| formula | system | theory | remark | stable charge state across the band gap of monolayer WS2 [e] |
|---|---|---|---|---|
| H at an interstitial site near the interface between the WS2 monolayer and its amorphous HfO2 overlayer | depth 0.4 Å in 1L-WS2 (from interface 1), 1 O neighbours at q = +1, 1 Hf neighbours at q = -1 | r²SCAN+rVV10 | one site in one model; shallow levels aren't counted | 1 |